We ran r²SCAN with a full core hole on an O atom (neighbours Zn at 1.88 Å (which has 4 O), In at 2.02 Å (5 O), In at 2.08 Å (6 O); 3.49 Å from the defect) at an O vacancy (charge +2; the missing O was bonded to 4 In; nearest metals In at 2.3 Å, In at 2.7 Å, In at 2.7 Å, In at 2.9 Å and In at 3.5 Å) in amorphous indium zinc oxide with an atomic In:Zn ratio of 5:1 (smeared by 1 eV, energy axis anchored to the peak position measured for ZnO) (remark: such values missed their lab check; a learned potential made the glass; includes a lasting rearrangement of the glass) and found that its oxygen K-edge absorption peak energy (5th of 5 peaks) is 546.9 eV.
We ran DLPNO-CCSD(T)/CBS//B3LYP-D4 plus ωB97M-V/SMD solvation on the aqueous-phase reaction of OH⁻ with Si(SiH<sub>3</sub>)F<sub>2</sub>-SiH<sub>3</sub> (Si cluster model) that breaks the Si-Si bond (A-type (associative) path, +1 explicit H2O, 1 M etchant) (remark: this method missed its lab check; with so few waters the barrier may be far off) and found that its Gibbs free energy of activation ΔG‡ at 25 °C for the greatest climb from the reactants or any previously reached minimum is 36.6 kJ mol⁻¹ and its log10 of the Eyring rate constant per bond (s⁻¹) at 25 °C and 1 M etchant is 6.4.
We ran GGA-PBEsol on Si substituting for Ir at the coincidence interface of IrAl(110) with Ta-terminated WC-type TaN(0001) (Γ = 1/1.14 atoms/nm², 9:16 interface supercell, twisted by 5.9°, TaN lattice strained -0.4% and -4.2%) (remark: not checked against measurements; an idealized interface, with no sites tried inside the TaN) and found that its E<sub>seg</sub> at the most stable segregation site, relative to a substitutional site in bulk IrAl (negative if bound) is -1.36 eV.
We ran RPBE//r²SCAN+rVV10 on the reaction HF(g) → HF(surface, split or whole) on diamond(100)-(2×1) surface with H on both atoms of every dimer, one each, following adsorption of 4.0 HF per nm² (cell area 1.01 nm²) (remark: r2SCAN+rVV10 missed its lab check on metals; a rebuilt layer, which a real surface needn't reach) and found that its ΔE<sub>r</sub> averaged over coverage from 0 to this value is 0.28 eV and its coverage-averaged reaction energy, 3.0 nm⁻² → this coverage is -0.22 eV.
We ran r²SCAN on an O atom (bonded to 2 Ga and 2 Zn; 3.33 Å from the defect) at interstitial H (charge +1; as a hydroxyl; nearest metals Ga at 2.4 Å, Zn at 2.7 Å, Ga at 2.8 Å, Zn at 2.8 Å and Ga at 3.4 Å) in amorphous gallium zinc oxide with an atomic Ga:Zn ratio of 1:1 (remark: such values missed their lab check; a learned potential made the glass) and found that its ¹⁷O quadrupole coupling constant (C_Q) is 1.97 MHz and its asymmetry parameter of the nuclear quadrupole interaction is 0.21.
When an ordered alloy with Ni on 1 of 16 Cu sites in Cu (Fm-3m) (neutral Cu15Ni cell of symmetry Im-3m, in tension along [110], other stresses relaxed) is calculated with r²SCAN, the stored elastic energy at 10% elongation is 29.2 meV atom⁻¹.
When Ga on As's site next to Zn on Ga's site in zinc-blende GaAs (F-43m) (in its lowest form at each charge) is calculated with HSE, the ΔV<sub>rel</sub> (q = -1, E<sub>F</sub> = E<sub>V</sub>) is 7.8 Å3, the relaxation volume in charge state -1 with the Fermi level at the conduction band minimum is -11.0 Å3, the formation energy shift per percent of tensile biaxial (001) strain, q = -1, at E<sub>F</sub> = E<sub>V</sub> is -40 meV/%, the strain sensitivity of the defect formation energy under [110] uniaxial tensile stress, signed minimum over orientations (q = -1, Fermi level at VBM) is -50 meV/% and the upper limit over orientations of the formation energy vs. tensile strain slope, uniaxial stress along [110], charge -1, Fermi energy at the valence band edge is 11 meV/%.
We ran r²SCAN on a free-standing 1.51 nm diameter [001] nanowire of NiSi (Pnma) (84 atoms per repeat, as Ni42Si42) (remark: not checked against measurements; partly reconstructed from the ideal cut) and found that its E − E<sub>bulk</sub> per atom at 0 K is 0.399 eV/atom and its excess energy per unit nominal surface area at 0 K is 2.03 J/m^2.
We ran r²SCAN+rVV10 on a shorted capacitor of polar (Pca21) Hf0.5Zr0.5O2 (001) on Ti-ended TiN(111) and under Ta-ended TaN(111) (8 cation planes thick, ordered alloy, rock-salt TiN and rock-salt TaN strained to fit the film, abrupt single-domain model, polarization counted from cubic fluorite, polarized away from the top interface, at the interface that the polarization points toward) (remark: not checked against measurements; an electrode reconstructed; the film became distorted at an interface; the film reconstructed here) and found that its distance along the interface normal from the film's last cations to the 1st electrode layer is 2.63 angstrom, its rumpling of the electrode's first atomic plane is 0.19 angstrom, its σ<sub>Bader</sub> (electrode half next to the interface) is 5.80 e/nm², its average net Bader charge of the outermost O in the film is -1.41 e and its furthest extent of the film's oxygen beyond its last cation layer towards the electrode is 1.55 angstrom.
When the band of the antisymmetric Ti-N stretch of N bonded to Hf and five Ti (one mode per cell) at the reacting site after the step HfCl4 → HfCl3* + Cl* on bare TiN(100) surface with no adsorbates (simulation cell of 1.2 nm²) is calculated with rev-vdW-DF2 (remark: not checked against measurements; the product may have lower forms), the IR band intensity per simulation cell (electric field along the surface normal) is 0.0 km/mol.
When Al(CH<sub>3</sub>)<sub>3</sub>(ads) on Cl-precovered Mo(110) with an Cl areal density of 8.0 × 10^14 cm⁻² (A = 1.12 nm²) is calculated with r²SCAN+rVV10//rev-vdW-DF2 (remark: a rough estimate, and no saddle; the path's top lies elsewhere), the penetration energy of the molecule through the preadsorbed layer vs. gas phase is 0.19 eV.
We ran LC-ωPBE-D3(BJ)/SMD//B3LYP-D4 on the oxidative attack of H<sub>2</sub>O<sub>2</sub> on the Ga–As bond of the Ga(OH)<sub>2</sub>(H<sub>2</sub>O)–AsH<sub>2</sub> cluster model of GaAs in water (stepwise oxidation mechanism, 3 additional explicit waters, etchant concentration 1 mol/L) (remark: this method missed its lab check; the change with temperature is unreliable; B3LYP-D4 and ωB97M-V disagree, so the saddle may be misplaced; the metal has fewer neighbors than in many solids, so may react far more easily than its film; the metal may hold too few waters; ωB97M-V's barriers on metals are below measured ones) and found that its log10 of the Eyring rate constant per bond (s⁻¹) at 80 °C and 1 M etchant is -9.7.